First-principles data

Calculations on a free pair of neutral rubidium and palladium atoms (lowest electronic state found, positive when Pd carries the partial positive charge) with scalar-relativistic r2SCAN yield a μ at 0.3 Å separation of 4.30 D, a μ at 0.35 Å separation of 4.78 D, a μ at 0.4 Å separation of -0.12 D, a μ at 0.45 Å separation of 0.55 D, a μ at 0.5 Å separation of 3.12 D and a μ at 0.6 Å separation of -1.04 D.